Computed values

## perovskite CaNbO₃
PBEsol results
atomic volume: 12.1 Å3/atom

## La₂Ni₃Ru (space group R3̄m, No. 166), Zr substitutional on La, 1 in 8
r²SCAN-L results
density of states N(E) averaged over approximately E_F ± 0.4 eV: 0.806 states/eV per atom

## Au₄PdSr (space group P6̄m2, No. 187), Hf substitutional on Sr, 1 in 6
r2SCAN results
density of states N(E) averaged over approximately E_F ± 0.4 eV: 0.363 states/eV per atom

## MoO3-II (space group P21/m), P substituting for Mo, 6.25% P
HSE12 results
calculated highest occupied to lowest unoccupied eigenvalue gap: 2.927 eV
net μ_spin per cell: 1 μ_B
maximum local spin moment: 0.668 μ_B